Calculated properties

Within DFT (r2SCAN), Th$_{2}$SbN$_{2}$ in I4/mmm, tetragonal (at a (001) biaxial strain of -2%) is found to have a mean density of states in a window of roughly ±0.4 eV centred on E$_{F}$ of 0.185 states/eV per atom.
A tin atom occupying a silicon lattice site (next to 4 Co, 2 Ni and 2 Si) in cobalt nickel silicide CoNiSi$_{2}$ in Pmc2$_{1}$, orthorhombic (1 of 16 replaced) was studied in r2SCAN+rVV10, where its mean density of states in a window of roughly ±0.4 eV centred on E$_{F}$ equals 0.303 states/eV per atom.
LiNbO3-type manganese metastannate was studied in PW91 (remark: doubtful), where its mean density of states in a window of roughly ±0.4 eV centred on E$_{F}$ equals 0.092 states/eV per atom.
A neutral missing hafnium atom in HfNbCN in R3m, rhombohedral (calculated in a cell of 28 atoms) was studied in DFT-PBE, where its mean density of states in a window of roughly ±0.4 eV centred on E$_{F}$ equals 0.267 states/eV per atom.
ordered Hf$_{0.75}$Zr$_{0.25}$N in Pm$\bar{3}$m, cubic was studied in DFT-PBEsol, where its mean density of states in a window of roughly ±0.4 eV centred on E$_{F}$ equals 0.309 states/eV per atom, its shear modulus (VRH average) equals 167.2 GPa, its Young's modulus (Voigt–Reuss–Hill average) equals 420.2 GPa, its highest phonon frequency at q = 0 for the cell used in the calculation equals 534.0 cm^-1, its ΔE$_{mix}$ vs. Fm$\bar{3}$m HfN and Fm$\bar{3}$m ZrN equals 2.161 meV atom⁻¹ and its Poisson's ratio ν$_{H}$ in the Hill approximation equals 0.256.
Mg$_{3}$As$_{2}$P$_{4}$ in P$\bar{4}$3m, cubic was studied in DFT-PBEsol, where its mean density of states in a window of roughly ±0.4 eV centred on E$_{F}$ equals 0.295 states/eV per atom and its highest phonon frequency at q = 0 for the cell used in the calculation equals 333.7 cm^-1.
A tantalum atom occupying a zirconium lattice site in intermetallic ZrV$_{2}$ in I4$_{1}$/amd, tetragonal (doped with 12.5% tantalum and biaxially strained by +2.4% in the (001) plane) was studied in LDA (VWN), where its mean density of states in a window of roughly ±0.4 eV centred on E$_{F}$ equals 1.676 states/eV per atom.
Within DFT-PBE, the palladium nickel silicide PdNi$_{3}$Si$_{4}$ in Pm, monoclinic is found to have a mean density of states in a window of roughly ±0.4 eV centred on E$_{F}$ of 0.288 states/eV per atom.
Within DFT-PBE, P substituting for S in shandite-type Ni3Sn2S2 in R-3m (12.5% P) (remark: doubtful) is found to have a mean density of states in a window of roughly ±0.4 eV centred on E$_{F}$ of 0.532 states/eV per atom.
A (10$\bar{1}$0)-oriented surface of tungsten mononitride in P6$_{3}$mc, hexagonal (d$_{slab}$ = 5.1 Å) was studied in DFT-PBE (remark: doubtful), where its mean density of states in a window of roughly ±0.4 eV centred on E$_{F}$ equals 0.803 states/eV per atom.
Within DFT (r2SCAN), delafossite PdCoO$_{2}$ is found to have a mean density of states in a window of roughly ±0.4 eV centred on E$_{F}$ of 0.162 states/eV per atom.
A vanadium atom occupying a molybdenum lattice site (site 1 of 2) in niobium tungsten molybdenum sulfide NbWMo$_{2}$S$_{8}$ in Pmm2, orthorhombic (1 of 4 replaced) was studied in GFN1-xTB (tight binding) (remark: doubtful: it relaxed to a cell whose proportions differ from the given one's by over 8%), where its mean density of states in a window of roughly ±0.4 eV centred on E$_{F}$ equals 0.427 states/eV per atom.
Within DFT-PBE, Sn substituting for Sb in CuPt-ordered Ga2AsSb in R3m (25% Sn) is found to have a mean density of states in a window of roughly ±0.4 eV centred on E$_{F}$ of 0.159 states/eV per atom.
A cadmium atom occupying a magnesium lattice site in C15 Mg$_{2}$La in Fd$\bar{3}$m, cubic (1 of 16 replaced) was studied in DFT (r2SCAN), where its mean density of states in a window of roughly ±0.4 eV centred on E$_{F}$ equals 0.856 states/eV per atom.
Neutral interstitial platinum in fcc platinum (calculated in a cell of 27 atoms) was studied in DFT (r2SCAN), where its mean density of states in a window of roughly ±0.4 eV centred on E$_{F}$ equals 1.304 states/eV per atom.
Within DFT-PBEsol, S substituting for N (site 1 of 2) in Hf2CN in P2/m (1 in 6) is found to have a mean density of states in a window of roughly ±0.4 eV centred on E$_{F}$ of 0.251 states/eV per atom.